Computed values

ScZr9O20 (P1, #1); HSE; calculated bandgap energy 0.11 eV
CrMoF6 (R-3, #148); r2SCAN+U shifted to the HSE06 gap; n∞ 1.64; electronic part of the relative permittivity (εel) 2.70; real refractive index (589 nm) 1.67; optical birefringence (λ → ∞) 0.018; Δn(589 nm) 0.021; Abbe number Vd 34
CuMn3Cr2(PO4)6 (P1, #1); r2SCAN+U; crystallographic density Dx 3.59 g/cm3
CuPO3 (R-3, #148); r²SCAN; occupation n_3d per Cu atom 9.7; centroid of the occupied Cu 3d PDOS (E_VBM = 0) -1.05 eV; occupation n_3p per P atom 0.9; centroid of the occupied P 3p PDOS (E_VBM = 0) -7.80 eV; occupation n_2p per O atom 4.8; centroid of the occupied O 2p PDOS (E_VBM = 0) -5.80 eV
Sc6AgC3 (P2_1/m, #11); r²SCAN; compression modulus 99 GPa
K3Ba2NpS6 (C2/m, #12); r2SCAN+rVV10; calculated bandgap energy 0.81 eV
Ti2AgN (Cmcm, #63); r²SCAN; Ti 3d PDOS at EF (states/eV/Ti atom) 0.70; Ag 4d PDOS at EF (states/eV/Ag atom) 0.061; N 2p PDOS at EF (states/eV/N atom) 0.040
AuTeSe (P3m1, #156); r2SCAN+rVV10; real part of the dielectric constant at a wavelength of 633 nm -27; imaginary part of the relative permittivity at 633 nm 11
PdAuBi6 (R-3, #148); r2SCAN+rVV10; cell volume per atom 27.8 Å³ per atom
Hf2Fe2Ir2ZnAl (P-4m2, #115); r²SCAN; density of states at the Fermi level 0.25 per eV per atom
NaLiTl2Te2 (Ibam); r2SCAN+rVV10; E_above_hull 51 meV per atom; cohesive energy 2.78 eV/atom; crystallographic density Dx 6.41 g/cm3; heat of formation with spin-orbit effects included -0.664 eV/atom
CsPd2Cl5 (Pnma, #62); r2SCAN+rVV10; occupation n_5p per Cs atom 6.0; centroid of the occupied Cs 5p PDOS (E_VBM = 0) -6.69 eV; occupation n_4d per Pd atom 8.8; centroid of the occupied Pd 4d PDOS (E_VBM = 0) -1.84 eV; occupation n_3p per Cl atom 5.4; centroid of the occupied Cl 3p PDOS (E_VBM = 0) -2.76 eV
ZnInVF6 (C2, #5); r2SCAN+U shifted to the HSE06 gap; n∞ 1.61; electronic part of the relative permittivity (εel) 2.60; real refractive index (589 nm) 1.64; optical birefringence (λ → ∞) 0.031; Δn(589 nm) 0.040; Abbe number Vd 26
Y3GaO (Cmcm, #63); r²SCAN; C44 56.6 GPa; C55 63.5 GPa; C66 70.4 GPa
GaAl2Sb3 (Cc); r²SCAN; r2SCAN-calculated gap in the absence of spin-orbit effects 1.29 eV
ZrSe2 (P21/m); r²SCAN; Vzz(Zr) -5.17 ×10²¹ V/m²; η of the EFG at Zr 0.33; abs(CQ) for Zr 22.0 MHz; highest zero-field quadrupole resonance frequency of the Zr nuclei 6.46 MHz
ZrRh3Ga2 (P-3m1, #164); r²SCAN; intraband plasma frequency 3.28 eV; root-mean-square Fermi velocity 3.27 ×10⁵ m/s; bulk resistivity × electron mean free path 17.1 ×10⁻¹⁶ Ω m²; smallest principal plasma frequency 2.57 eV; maximum Drude plasma frequency 3.57 eV; best-axis ρλ 14.3 ×10⁻¹⁶ Ω m²
Ba2CrSe4 (Pnma, #62); r2SCAN+rVV10; cell volume per atom 29.3 Å³ per atom
MgPdAuSn (F-43m, #216); r²SCAN; occupation n_5p per Sn atom 3.3; occupied Sn 5p band centre relative to EF -3.93 eV
Sr3LaAs3 (P2_13, #198); r2SCAN with spin–orbit coupling; bandgap (r2SCAN, SOC included) 1.34 eV
Tl2AgRhF6 (Fm-3m, #225); r²SCAN; average Bader volume of Tl 27.6 Å^3; average Bader volume of Ag 16.9 Å^3; average Bader volume of Rh 11.7 Å^3; average Bader volume of F 13.2 Å^3
Rh3Zn2Ga (P-3m1, #164); r²SCAN; cell volume per atom 13.3 Å³ per atom
Li3BiO(OH)4·2H2O (P-1); r2SCAN+rVV10; occupation n_1s per H atom 0.3; centroid of the occupied H 1s PDOS (E_VBM = 0) -6.44 eV
Tl2TiBr2Cl4 (C2/m, #12); HSE; calculated bandgap energy 2.62 eV
BaPrTcN4 (P2_1/m, #11); r2SCAN shifted to the HSE06 gap; n∞ 2.47; electronic part of the relative permittivity (εel) 6.10; real refractive index (589 nm) 2.63; optical birefringence (λ → ∞) 0.123; Δn(589 nm) 0.139; direct absorption edge (α = 1 μm⁻¹) 2.97 eV
Tl2HfSi2O7 (P2_1/m, #11); r²SCAN; cell volume per atom 14.6 Å³ per atom
EuC10 (Im-3); r²SCAN; imaginary part of the interband dielectric function at 0.5 eV 3.2; imaginary part of the interband dielectric function at 0.75 eV 5.2; imaginary part of the interband dielectric function at 1 eV 11; imaginary part of the interband dielectric function at 1.25 eV 16; imaginary part of the interband dielectric function at 1.5 eV 20; imaginary part of the interband dielectric function at 2 eV 14
Zr2Cu2Sn (P4/mbm, #127); r²SCAN; formation enthalpy -0.38 eV/atom
C3H9B3Cl9N3Si3 (R3c, #161); r2SCAN+rVV10; m*_DOS (electrons) 0.72 mₑ; CB effective density of states at 300 K 1.5e+19 cm^-3; energy difference between the first and second conduction bands 0.23 eV; hole effective mass mh* 49 mₑ; mdh* 21 mₑ; valence-band effective DOS at 300 K 2.5e+21 cm^-3
Mg11Ir4In9 (Cmmm, #65); r²SCAN; formation enthalpy -0.24 eV/atom
C48H26S2 (C2, #5); r2SCAN+rVV10; occupation n_2p per C atom 3.1; occupation n_1s per H atom 0.7; centroid of the occupied H 1s PDOS (E_VBM = 0) -6.34 eV; occupation n_3p per S atom 3.8; centroid of the occupied S 3p PDOS (E_VBM = 0) -4.07 eV
Mg7Ga2Al2 (C2/m, #12); r²SCAN; average net Bader charge per Mg atom 1.25 e; average net Bader charge per Ga atom -2.96 e; average net Bader charge per Al atom -1.42 e